Computed values

Compound & Symmetry & Case & Functional & Remark & Result \\
\hline
GaN (gallium mononitride) & - & F atom occupying a N lattice site next to a vacant Ga site, charge -1 & r2SCAN & such values missed their lab check & initial-state N 1s BE shift vs. the perfect crystal (avg. of 3 atoms, 2.7 Å from defect center) -1.88 eV; initial-state N 1s BE shift vs. the perfect crystal (avg. of 2 atoms, 3.7 Å from defect center) 0.04 eV; initial-state N 1s BE shift vs. the perfect crystal (avg. of 2 atoms, 3.9 Å from defect center) 0.03 eV \\
orthorhombic Si2N2O (disilicon dinitride oxide) & Cmc21, orthorhombic & vacant Si site, charge -4 & r2SCAN & such values missed their lab check & initial-state N 1s BE shift vs. pristine bulk (one atom, 3.4 Å from defect center) -4.84 eV \\
AlN (aluminium nitride) & - & S atom occupying a N lattice site next to a vacant N site, charge 0 & r2SCAN & such values missed their lab check & initial-state N 1s BE shift vs. pristine bulk (one atom, 4.1 Å from defect center) -0.35 eV; initial-state N 1s BE shift vs. pristine bulk (one atom, 4.2 Å from defect center) -0.34 eV; initial-state N 1s BE shift vs. pristine bulk (one atom, 4.5 Å from defect center) 0.08 eV; initial-state N 1s BE shift vs. pristine bulk (one atom, 5.2 Å from defect center) 0.30 eV \\
β-trisilicon tetranitride & - & Ge atom occupying a Si lattice site next to a vacant N site, charge -1, on the N site with 3 Si at 1.73 to 1.74 Å & r2SCAN & such values missed their lab check & initial-state N 1s BE shift vs. pristine bulk (one atom, 3.1 Å from defect center) -0.35 eV; initial-state N 1s BE shift vs. pristine bulk (one atom, 3.5 Å from defect center) -0.70 eV; initial-state N 1s BE shift vs. pristine bulk (one atom, 3.8 Å from defect center) -0.88 eV \\